Calculated properties

1. AlGaSb2 in P3m1, trigonal, +2% biaxial strain in the (11-20) plane: PBEsol lattice parameter a 4.382 angstrom, cell length c 7.274 angstrom, theoretical density 4.745 g/cm³, mean nearest-neighbour (NN) spacing 2.671 angstrom, shortest Ga nearest-neighbour distance 2.668 angstrom, distance from gallium to the furthest atom in its first coordination sphere 2.694 angstrom
2. SnSiO4 in I-4m2, tetragonal: LDA conduction-band effective mass 0.32 m_0
3. ZnO in F-43m: PBE calculated energy band gap 0.63 eV [experimental value: band gap 3.27 eV (zinc blende)]
4. Cu (copper) in Fm-3m, cubic, at 12 GPa: PBE DOS near E_F (about ±0.2 eV) 0.286 states/eV per atom, mean Fermi speed 11.10 10⁵ m/s, orientationally averaged unscreened plasma frequency 9.359 eV, orientation-averaged ρλ product 6.269 10⁻¹⁶ Ω m² [experimental value: Cu (Fm-3m) at ambient pressure: plasma energy 9.3 eV (optical constants)]
5. B4N3P in Pmm2, orthorhombic: PBE+D3(BJ) calculated lowest direct bandgap 1.140 eV
6. beta-ZnPd in P4/mmm, tetragonal, -2% uniaxial strain along [100]: PW91 DOS near E_F (about ±0.2 eV) 0.215 states/eV per atom, mean Fermi speed 11.33 10⁵ m/s, strain energy per atom 4.182 meV atom⁻¹, uniaxial normal stress (compression negative) -3.829 GPa
7. Cd7Sb in P4/mmm, tetragonal: MACE-MPA-0 (machine-learned potential) cell volume per atom 23.6 A^3/atom
8. orthorhombic lanthanum indate, -1% biaxial strain in the (001) plane: PBE0@PBE calculated lowest direct bandgap 4.843 eV
9. cubic perovskite europium titanate, +2% uniaxial strain along [110]: CHGNet 0.3.0 (machine-learned potential) strain energy per atom 2.722 meV atom⁻¹, uniaxial normal stress (compression negative) 3.578 GPa
10. Nb2Ta2TiHfC6 in P3m1, trigonal, +2.4% uniaxial strain along [0001]: LDA DOS near E_F (about ±0.4 eV) 0.309 states/eV per atom, strain energy per atom 9.117 meV atom⁻¹, uniaxial normal stress (compression negative) 11.25 GPa
11. RuTiSi in Pnma, orthorhombic: PW91 DOS near E_F (about ±0.4 eV) 0.609 states/eV per atom
12. GaLaSe3 in Pm-3m, cubic: PET-OMAD-S (machine-learned potential) θ_D^el 237.2 K